Calculations on La₂NSeF (C2/m) with r²SCAN yield a bulk modulus of 63 GPa.
With r²SCAN, we obtain for Al₉Sr₄Ba (R3̄m) a bulk modulus of 45 GPa.
Calculations on TiCo2Zn (Fm-3m) with r²SCAN yield a bulk modulus of 147 GPa.
With r²SCAN, we obtain for CsCl-type InYb a bulk modulus of 47 GPa.